{"formula": "orthorhombic intermetallic SrPtGa", "sg": "No. 62", "xc": "DFT (r2SCAN)", "magnetization M [μ_B/atom]": 0.0}
{"formula": "NaNbO3", "sg": "R3c", "xc": "DFT (r2SCAN)", "magnetization M [μ_B/atom]": 0.0}
{"formula": "cubic intermetallic ZrRe₂", "sg": "No. 227", "xc": "DFT (r2SCAN)", "magnetization M [μ_B/atom]": 0.0}
{"formula": "Li2PtSi2", "sg": "R-3m", "xc": "DFT (r2SCAN)", "magnetization M [μ_B/atom]": 0.0}
{"formula": "orthorhombic lithium thiophosphate (Li₃PS₄)", "sg": "No. 33", "xc": "DFT (r2SCAN)", "magnetization M [μ_B/atom]": 0.0}
{"formula": "rhombohedral intermetallic CaIr₂Al", "sg": "No. 166", "xc": "DFT (r2SCAN)", "magnetization M [μ_B/atom]": 0.0}
{"formula": "monoclinic cesium rubidium aluminum fluoride (CsRb₂AlF₆)", "sg": "No. 11", "xc": "DFT (r2SCAN)", "magnetization M [μ_B/atom]": 0.0}
{"formula": "cubic rubidium potassium aluminum fluoride (Rb₂KAlF₆)", "sg": "No. 225", "xc": "DFT (r2SCAN)", "magnetization M [μ_B/atom]": 0.0}
{"formula": "orthorhombic intermetallic NaRaAu", "sg": "No. 63", "xc": "DFT (r2SCAN)", "magnetization M [μ_B/atom]": 0.0}
{"formula": "cubic thallium silver titanium selenide (TlAg₃TiSe₄)", "sg": "No. 215", "xc": "r2SCAN+rVV10", "magnetization M [μ_B/atom]": 0.0}
{"formula": "monoclinic K₂AgAs₃Se₆", "sg": "No. 14", "xc": "r2SCAN+rVV10", "magnetization M [μ_B/atom]": 0.0}
{"formula": "tetragonal terbium hydride (TbH₄)", "sg": "No. 139", "xc": "DFT (r2SCAN)", "remark": "4f moments left out", "magnetization M [μ_B/atom]": 0.0}
{"formula": "trigonal lithium strontium copper phosphide (LiSrCu₂P₂)", "sg": "No. 164", "xc": "DFT (r2SCAN)", "magnetization M [μ_B/atom]": 0.0}
{"formula": "orthorhombic calcium tin selenide (Ca₂SnSe₄)", "sg": "No. 65", "xc": "r2SCAN+rVV10", "magnetization M [μ_B/atom]": 0.0}
{"formula": "tetragonal potassium copper hydride (KCuH₃)", "sg": "No. 139", "xc": "DFT (r2SCAN)", "magnetization M [μ_B/atom]": 0.0}
{"formula": "Th4Ge3", "sg": "R-3m", "xc": "DFT (r2SCAN)", "remark": "the magnetic order is undecided", "magnetization M [μ_B/atom]": 0.0}